Calculated properties

[hybrid DFT (HSE06)] GaHg2CuS4 (space group I-4): calculated band gap = 1.0 eV